crystal & space group & system & method & κ_C/(κ_P + κ_C) at T = 300 K (MLIP-based phonon BTE, mass substitution on one element) [%] & 4ph share of the total scattering rate of heat-carrying phonons at 300 K (phonon BTE with an ML potential, mass substitution on one element) [%] & mean free path Λ_50 at which the normalized cumulative κ_lat reaches 0.5 (BTE with an ML potential, one element's mass modified, T = 300 K) [nm] & a-axis lattice thermal conductivity at 300 K (BTE, machine-learned potential, atomic mass of one element modified) [W/(m K)] & κ_L along b at 300 K (BTE, MLIP, one element's mass modified) [W/(m K)] & lattice thermal conductivity along the c axis at 300 K (BTE, machine-learning potential) with the atomic mass of one element changed [W/(m K)] \\
\hline
gallium orthoborate (GaBO3) & R-3c & temperature: 300, mass of: Ga, mass: 192.0 & Boltzmann equation in PET-MAD, on a structure that the potential relaxed and DFT didn't, with Ga's mass set to 192 & 2.27 & 4.1 & 41.0 & 12.00 & 12.00 & 14.00 \\